elementary step H2O* + * → OH* + H* on RuAl(100) with Al termination by rev-vdW-DF2 -> dTS(O-H), breaking bond 1.27 Å, abs(ν_imag) at the TS, rigid slab 1261 cm⁻¹, net QTAIM charge on the adsorbate in the transition state -0.54 e, E_ZPE(TS) − E_ZPE(IS) -0.17 eV
N on O's site with added H near the interface of amorphous HfO2 on amorphous InGa3Zn2O8, 6.4 Å into the amorphous InGa3Zn2O8 from interface 1 by TASK (remark: one site in one model; shallow levels aren't counted; the passivant doesn't stay bonded at the defect; includes a wider rearrangement of the stack; its depth differs with its charge) -> q(EF = E_VBM), a-InGa3Zn2O8 2 e, defect charge state with the Fermi level at the conduction band edge of amorphous InGa3Zn2O8 0.00 e
polar orthorhombic (Pca21) HfO2 with In on 18.8% of the cation sites and compensating vacancies on 4.69% of the O sites, stress-free, one quasi-random Hf26In6O61 cell by r²SCAN+rVV10 -> average Bader charge per In atom 2.00 e, average Bader charge per Hf atom 2.72 e, average Bader charge per O atom -1.36 e
Pt(111) without adsorbates, one impact of a neutral 6.8 eV Xe atom, target at 0 K, bombarded at 30° to the normal, line of incidence 0.85 and 1.93 Å from two Pt atoms in the top surface plane, when the incident particle experiences the largest force by r²SCAN+rVV10 on r²SCAN geometries (remark: not checked against measurements; one trajectory, not a mean) -> potential energy with respect to the substrate at rest and the projectile at infinite separation 3.53 eV
a-Al2O3 with a surface OH coverage of 7.2 per nm², reaction [C2H5O]* + Mo(NtBu)2(NMe2)2 → NMe2* + [C2H5O]Mo(NtBu)2(NMe2) (Mo(NtBu)2(NMe2)2 = bis(tert-butylimido)bis(dimethylamido)molybdenum) at a full inhibitor layer of ethanol (bound by EtOH + OH* → C2H5O* + H2O; 5.4 per nm²), less one molecule per cell,, 1.11 nm² surface unit cell, gas-phase pressure of 10 Pa by transition-state theory on HSE06-D3(BJ)//r²SCAN+rVV10 (remark: not checked against measurements; from a constrained structure, not a true saddle; in the adsorbed product the ligand only bridges to the surface; one patch of a glass that a learned potential made; the constraint may raise the top; the slab has a lower form; with estimated vibrations) -> log10(k_−1/s⁻¹) for the reverse step at 250 °C 7.1
an isolated pair of neutral Mn and Tl atoms, lowest electronic state found, relative to the separate atoms by scalar-relativistic MP2 (remark: not checked against measurements; lacks spin-orbit coupling, which matters here) -> energy relative to the separated atoms at R = 1 Å 183.8 eV, energy relative to the separated atoms at R = 1.1 Å 121.4 eV, energy relative to the separated atoms at R = 1.2 Å 81.83 eV, energy relative to the separated atoms at R = 1.3 Å 54.15 eV, energy relative to the separated atoms at R = 1.4 Å 38.21 eV, energy relative to the separated atoms at R = 1.5 Å 25.84 eV
cubic diamond (C), nitrogen-nitrogen pair (NC–NC), charge 0, atom: C with 4 C at 1.52 to 1.55 Å, 2.3 Å from the defect by PBEsol ΔSCF on r²SCAN geometries (remark: such values missed their lab check) -> ΔEB(C 1s) relative to the perfect crystal -0.21 eV
vacuum-separated Hf0.5Zr0.5O2 (101) slab containing 5 cation planes and constructed from the tetragonal structure (space group P42/nmc), hkl relative to a 3.6 Å × 3.6 Å × 5.2 Å cell, alternating Hf and Zr cation planes, each surface covered with 4 HF per 45 Å² cell by r²SCAN+rVV10 (remark: not checked against measurements; it may have no barrier to the lower form; sensitive to the arrangement of H; only metastable; the k-mesh can miss a band edge) -> bulk-referenced EA on the higher-vacuum-level side of the slab 2.50 eV, bulk-referenced electron affinity (lower-vacuum-level side) 2.47 eV
AlN with 41.7% cation-site Sc doping in the layered-hexagonal (h-BN-type) phase, layers held planar, in-plane cell vectors of the wurtzite phase's (0001) plane scaled by +2% biaxial strain, one special quasi-random Al28Sc20N48 cell by HSE06 on r²SCAN+rVV10 geometries (remark: this method missed its lab check) -> calculated bandgap (counting any defect levels) 2.34 eV
gas-phase dissociative electron attachment e⁻ + GaCl2(NEt2) → GaCl(NEt2) + Cl⁻ by r²SCAN-D4//ωB97X-D3(BJ) (remark: not checked against measurements) -> thermochemical threshold at 0 K 0.70 eV
Si(100)-(2×1), with one H on each dimer atom versus amorphous Si3N4 with 4.3 NH2 and 4.3 NH per nm², initial uptake of SiH3(NSi2H6) with no inhibitor, at 10 Pa precursor by transition-state theory on HSE06-D3(BJ)//r²SCAN+rVV10 (no better than guessing on published processes) (remark: r2SCAN+rVV10 missed its lab check on sticking probabilities; first steps on ideal surfaces, not a film's selectivity; one patch of a glass that a learned potential made; the slab has a lower form; this approach missed its lab check on selectivity; uptake on Si3N4 may be too low) -> base-10 logarithm of the ratio of uptake rates on H-passivated Si versus Si3N4 at 150 °C -10.5, base-10 logarithm of the ratio of uptake rates on H-passivated Si versus Si3N4 at 250 °C -8.4, base-10 logarithm of the ratio of uptake rates on H-passivated Si versus Si3N4 at 350 °C -7.0
Σ5 (110)/(7-10)[001] asymmetric tilt grain boundary in fcc Cu by r²SCAN -> closest Cu-Cu approach 2.31 Å
WCl5 adsorption complex on clean W(110), not dissociated, surface concentration 0.88E14 cm-2 by vdW-DF2 (remark: the same calculation in r2SCAN+rVV10 missed its lab check; at best metastable, as a reacted form is lower in r2SCAN+rVV10) -> E_ads (negative for stable adsorption) -3.69 eV
bare Co(0001), surface Co atom (bonded to H and 9 Co; level with the adsorbate-free surface's top heavy atom; one of 4 alike) beside reacted SiH2Cl2 (split into Cl2Si (on Co) and 2 × H (on Co)), coverage 1.19 per nm² by RPBE ΔSCF on r²SCAN+rVV10 geometries (remark: its lab check passed, but had no case like this; its calibration, in a metal, may not carry over; other products may be lower; about the mean of a spin-split line) -> cobalt 2p3/2 electron binding energy below the Fermi level after calibration against a single experimental peak 778.17 eV
SiCl2CH2CHCH2(ads) → CH2CHCH2(ads) + SiCl2(ads) on CoSi2(111) with Si termination by RPBE//rev-vdW-DF2 -> ETS − EIS, with the adsorbed reactant as initial state 0.42 eV
gaseous Al(CF3)3⁺, doublet, in loosely held pieces, cation of: tris(trifluoromethyl)aluminium by ωB97X-D3(BJ) -> Hirshfeld charge q(Al) 0.53 e, Al Hirshfeld spin population 0.01
bare Pd(111), etch step HBr(g) → Br (on 3 Pd) + H (on 3 Pd) (HBr breaking its H-Br bond), 1.05 nm² cell by r²SCAN+rVV10 (remark: r2SCAN+rVV10's magnetism here may be an artefact) -> zero-point energy correction to the reaction energy, from separated reactants to product 0.03 eV
gaseous PEt3, name: triethylphosphine by B2GP-PLYP-D3(BJ)//ωB97X-D3(BJ) (remark: not checked against measurements) -> first adiabatic ionization energy 7.42 eV
Ir(PF3)3 adsorbate on IrSi(011) with Si termination, indexed with axes b < a < c by rev-vdW-DF2 (remark: this method missed its lab check) -> E_f (vs. Ir(s), HF(g), PH3(g), H2(g)) -7.76 eV
4H-SiC (P63mc), Co on Si's site, on the hexagonal site of Si, net spin 4 μB at charge -1 and 3 μB at charge -2 by r²SCAN + one-dimensional multiphonon theory with HSE06 coupling (remark: the spin is unsure; other routes probably dominate; such values missed their lab check badly, and real capture can be far faster) -> direct multiphonon electron capture cross-section at room temperature, charge state -1 1.1e-20 cm², hole capture cross section by direct multiphonon emission at room temperature for the defect in charge state -2 4.8e-24 cm²
pre-reaction complex of the gas-phase oxidative addition RuCl2(CO)2 + Si2H6 → Ru(SiH3)2Cl2(CO)2, spin singlet by PW6B95-D3(BJ)//ωB97X-D3(BJ) (remark: not checked against measurements) -> enthalpy minus the summed enthalpies of the isolated reactants, all at 298 K -81.3 kJ/mol
free pair of neutral nickel and barium atoms, lowest unrestricted SCF solution located by scalar-relativistic Hartree-Fock (remark: unlike r2SCAN's) -> net unpaired electron count at an internuclear distance of 0.4 Å 2, net unpaired electron count at an internuclear distance of 0.6 Å 2, net unpaired electron count at an internuclear distance of 2 Å 2
gas-phase reaction SbI3 + H2O → SbI2(OH) + HI by ωB97M(2)//PBE0-D3(BJ) (remark: not checked against measurements; the barrier from the reactants' complex may be much higher) -> one-step activation enthalpy at 298 K relative to the separated reactants 65.3 kJ/mol
bixbyite In2O3, vacancy-vacancy pair (VO–VO), overall spin moment 1 μB when the defect charge is +3, 0 μB when it is +2, metastable arrangement when it is +3 by DD-r²SCAN (remark: one charge is never the lowest (negative U); the pair isn't bound at some charges) -> E(+2/+3) - E_VBM 1.80 eV, E_CBM - E(+2/+3) 1.72 eV
gas-phase reaction MoOF2 → MoOF + F by ωB97M(2)//PBE0-D3(BJ) -> ΔrH(298 K) 535.4 kJ/mol
ZrO2 (Pca2_1), carbon interstitial defect (C_{i}) by HSE -> shortest C–O bond length, q = +4 1.27 Å, shortest C–O bond length, q = +2 1.30 Å, shortest C–O bond length, q = 0 1.30 Å, shortest C–O bond length, q = -1 1.37 Å, shortest C–O bond length, q = -2 1.38 Å
ZrO2 in the tetragonal P42/nmc phase with 9.38% silicon substitution on the cation sublattice, relaxed lattice parameters and positions (zero stress), one Zr29Si3O64 SQS, no configurational averaging by r²SCAN+rVV10 (remark: not checked against measurements) -> calculated bandgap (counting any defect levels) 4.56 eV
vacuum-separated HfO2 (001) slab containing 7 cation planes and constructed from the tetragonal structure (space group P42/nmc), clean slab, indexed to a 3.6 × 3.6 × 5.2 Å bulk cell by r²SCAN+rVV10 (remark: not checked against measurements) -> layer-averaged bond length for cation layer 1 (layer 1 outermost, both faces averaged) 2.041 Å, layer-averaged bond length for cation layer 2 (layer 1 outermost, both faces averaged) 2.104 Å, layer-averaged bond length for cation layer 3 (layer 1 outermost, both faces averaged) 2.127 Å, layer-averaged bond length for cation layer 4 (layer 1 outermost, both faces averaged) 2.132 Å
Pt5P2 (C2/c) by RPBE//rev-vdW-DF2 (remark: not checked against measurements) -> ΔGf(200 °C) in the harmonic approximation, relative to solid Pt and black P -0.388 eV atom⁻¹, ΔGf(300 °C) in the harmonic approximation, relative to solid Pt and black P -0.387 eV atom⁻¹, ΔGf(400 °C) in the harmonic approximation, relative to solid Pt and black P -0.386 eV atom⁻¹
2H-MoS2 (P63/mmc), P on S's site next to a vacancy of S, 2H polytype, at the measured lattice, charge -1, atom: P with 3 Mo at 2.40 to 2.46 Å and 2 S at 3.07 to 3.09 Å, part of the defect by r²SCAN ΔSCF (remark: such values missed their lab check, which had only other elements) -> P 2p XPS chemical shift vs. P on the S site (q = -1) 0.04 eV, initial-state contribution to the P 2p core-level shift relative to substitutional P on the S site in charge state -1 0.09 eV, final-state contribution to the P 2p core-level shift relative to P on the S site in charge state -1 -0.05 eV
a-InGaZnO (In:Ga:Zn = 4:2:3), In atom (bonded to 5 O at 2.06 to 2.28 Å), quenched, defect-free, sample ID 3 by HSE06 on r²SCAN geometries (remark: such values missed their lab check, which had only other elements; a learned potential made the glass) -> ¹¹⁵In quadrupole coupling C_Q (eQV_zz/h) 336 MHz
Rh (Fm-3m), Mg on Rh's site by GGA-PBEsol (remark: this method missed its lab check) -> one third of the trace of the isotropic elastic dipole tensor, Tr(P)/3 (positive if the defect expands the lattice) 3.2 eV